DFT results

compound  symmetry  system  theory  minimum Cl-Cu distance [angstrom]  off-centre shift of chlorine relative to its lattice site [angstrom]
Cu  Fm3̄m  Co_Cu–Cl_Cu defect pair, 108-site supercell, pair separation 2.37 Å, lattice-site separation 2.53 Å, 4 common host neighbors  r2SCAN  2.52  0.22